First-principles data

low-density a-InGaZnO₄ (ρ = 4.75 g/cm³), O atom (bonded to 2 In and 1 Zn; 1.74 Å from the defect) at interstitial H (charge +1; as a hydroxyl; nearest metals Zn at 2.5 Å, In at 2.6 Å, Zn at 2.6 Å, In at 2.8 Å and In at 3.0 Å) by r²SCAN (remark: not checked against measurements; a learned potential made the glass; without the cell's charged background, about 0.2 eV higher per unit of positive charge; with the core hole its sign may differ) → ΔEB(O 1s, initial state) with respect to the pristine-film O average 0.15 eV, defect-induced initial-state shift in the O 1s binding energy of the same atom 0.49 eV